Calculated properties

| compound | symmetry | functional | remark | result | observed |
|---|---|---|---|---|---|
| monoclinic Ba6SrIr | C2/c | r2SCAN | - | magnetic moment per atom 0.1 μ_B/atom | - |
| hexagonal Mg3Ni2Ir3B | P-62m | r2SCAN | - | spectral width of the hyperbolic regime 0.00 eV; mean interband ε″ (800–2500 nm) 39 | - |
| monoclinic CuAl | Cm | r2SCAN | - | Bader partial charge averaged over Cu sites -0.90 e; Bader partial charge averaged over Al sites 0.90 e | - |
| triclinic NbSbF10 | P-1 | r2SCAN+rVV10 | - | elastic stiffness C24 -0.5 GPa; elastic stiffness C25 -3.4 GPa; elastic stiffness C26 0.1 GPa; elastic stiffness C34 1.3 GPa; elastic stiffness C35 2.1 GPa; elastic stiffness C36 1.1 GPa | - |
| tetragonal Zr4Zn | I4/m | r2SCAN | - | elastic stiffness C11 137 GPa; elastic stiffness C12 68.2 GPa; elastic stiffness C13 73.5 GPa; elastic stiffness C33 120 GPa; elastic stiffness C44 46.2 GPa; elastic stiffness C66 41.6 GPa | - |
| rhombohedral RbMg2Cd2As3 | R-3m | r2SCAN+rVV10 shifted to the HSE06 gap | - | ordinary refractive index at 589 nm 3.30; index of refraction along c at a wavelength of 589 nm 3.26 | - |
| monoclinic Tl3CeY2Se6 | C2/m | r2SCAN+rVV10 | - | cerium site moment 1.01 μB | - |
| tetragonal Ti6Sn2O | I4/mmm | r2SCAN | elastically unstable | elastic stiffness C11 246 GPa; elastic stiffness C12 33.6 GPa; elastic stiffness C13 101 GPa; elastic stiffness C33 181 GPa; elastic stiffness C44 70.4 GPa; elastic stiffness C66 -4.4 GPa | - |
| orthorhombic Ca8Zn2Al | Immm | r2SCAN | - | orbital-resolved DOS at E_F for Ca 3d (eV⁻¹ per Ca atom) 0.60; orbital-resolved DOS at E_F for Zn 3d (eV⁻¹ per Zn atom) 0.005; orbital-resolved DOS at E_F for Al 3p (eV⁻¹ per Al atom) 0.63 | - |
| tetragonal Y3PdAl2 | P4/mmm | r2SCAN | - | magnitude of the Al quadrupole coupling constant 0.960 MHz; highest nuclear quadrupole resonance frequency of aluminum 0.288 MHz | - |
| trigonal Y3IrAg2 | P-3m1 | r2SCAN | - | minimum Y–Ag interatomic distance 3.02 Å; minimum Y–Ir interatomic distance 3.02 Å | - |
| orthorhombic BaAu5In2 | Pnma | r2SCAN | - | E_form -0.5 eV atom⁻¹ | - |
| Pd14PtSe | Amm2 | r2SCAN | - | minimum Pd–Se interatomic distance 2.51 Å; minimum Pd–Pt interatomic distance 2.72 Å; distance between nearest palladium atoms 2.74 Å | - |
| tetragonal W4Mo | I4/m | r2SCAN | - | unscreened plasma frequency 7.17 eV; Fermi-surface rms average of v_F 8.78 ×10⁵ m/s; bulk resistivity × electron mean free path 8.85 ×10⁻¹⁶ Ω m²; minimum plasma energy ħω_p 7.17 eV; maximum plasma frequency 7.18 eV; ρλ along the most favorable axis 8.82 ×10⁻¹⁶ Ω m² | - |
| cubic TiNb2Pd | F-43m | r2SCAN | - | density of states at the Fermi level 0.54 per eV per atom | - |
| BaCaOsO6 | P312 | r2SCAN shifted to the HSE06 gap | - | calculated absorption threshold measured from the band-gap energy 0.24 eV; lowest photon energy with direct absorption coefficient α_dir ≥ 10 μm⁻¹ 2.97 eV; 589 nm absorption coefficient due to k-conserving transitions 0.00 per μm; maximum theoretical PV efficiency for a 0.5-micrometer-thick absorber (direct absorption only) 7.9 % | - |
| trigonal Mg3Si2O5(OH)4 | P31m | r2SCAN+rVV10 | - | shear modulus 35.5 GPa; Young's modulus (Y) 92.6 GPa; Poisson's ratio (μ) 0.30; calculated density 2.62 g/cm^3; incompressibility K 66.6 GPa; A_U 6.9 | density = 2.53 g/cm³ (lizardite); Mg3Si2O5(OH)4 (chrysotile): Young's modulus = 160 GPa (asbestos fibre, tensile) |
| orthorhombic K2MnTiS4 | Fddd | r2SCAN+rVV10 | - | distance to the convex hull 51 meV/atom; E_coh per atom 4.24 eV atom⁻¹; calculated density 2.42 g/cm^3 | - |
| orthorhombic BaLaAlO4 | P212121 | r2SCAN+SOC | - | r2SCAN-calculated gap including spin-orbit effects 5.03 eV | - |
| monoclinic LaScPd3 | P21/c | r2SCAN | - | E_form -0.8 eV atom⁻¹ | - |
| orthorhombic Ti2Pd2Sn | Cmcm | r2SCAN | - | absolute value of the spin moment μ_S at the Ti site (SOC included) 0.82 μB; total spin moment (SOC included) 2.08 μB per formula unit | - |
| Cs2NaInP2 | Ibam | r2SCAN+rVV10 | - | Cs 5p PDOS per atom integrated over occupied states 5.9; barycentre of the filled part of the Cs 5p band referenced to the valence band edge E_v -9.48 eV; In 5s PDOS per atom integrated over occupied states 1.0; barycentre of the filled part of the In 5s band referenced to the valence band edge E_v -5.49 eV; In 5p PDOS per atom integrated over occupied states 1.8; P 3p PDOS per atom integrated over occupied states 4.4 | - |
| triclinic C10H15AuClOP | P-1 | r2SCAN+rVV10 shifted to the HSE06 gap | - | 589 nm refractive index along an indicatrix axis inclined at 43° to b 1.73; refractive index n at 34° from [100] (λ = 589 nm) 1.89; n (λ = 589 nm, E at 23° to c) 1.95 | - |
| TlAgTcBr6 | P312 | r2SCAN+rVV10 | - | minimum Tc–Br interatomic distance 2.52 Å; minimum Ag–Br interatomic distance 2.84 Å; minimum Tl–Br interatomic distance 3.21 Å | - |
| orthorhombic Y6Rh5Ir | Cmmm | r2SCAN | - | real dielectric function ε_1(633 nm) -5.6; imaginary part of the dielectric constant at a wavelength of 633 nm 9.2 | - |
| tetragonal Cs4RhO5 | I4 | r2SCAN | - | ΔE to next VB (same spin) 0.00 eV | - |
| monoclinic Sn(HF2)F3 | C2/c | r2SCAN+rVV10 shifted to the HSE06 gap | - | refractive index at 589 nm for light polarized along b 1.44; refractive index n at 19° from [100] (λ = 589 nm) 1.47; n (λ = 589 nm, E at 51° to c) 1.50 | - |
| tetragonal Ca3PuS4 | P4/mmm | r2SCAN | - | absolute value of the spin moment μ_S at the Pu site (SOC included) 4.92 μB | - |
| trigonal YbTiSbO6 | P312 | HSE06 | - | calculated E_g 4.5 eV | - |
| Ti12SnSb3 | Pmmm | r2SCAN | - | logarithmic volume derivative of the magnetic moment 1.80; incompressibility K 116 GPa | - |
| ScZrCo2 | Fm-3m | r2SCAN | - | lightness (L*) 74; redness (a*) 0.00; b* (CIELAB color) -6; chroma in the CIE L*a*b* colour space 6 | - |
| Pd4SbTe | Cmc21 | r2SCAN | - | lightness (L*) 80; redness (a*) 3; b* (CIELAB color) 7; chroma in the CIE L*a*b* colour space 8 | - |